Formula  Symmetry  Functional  Volume per atom [Å³ per atom]
Sn₄Al₂Ru  P2/m  r2SCAN  24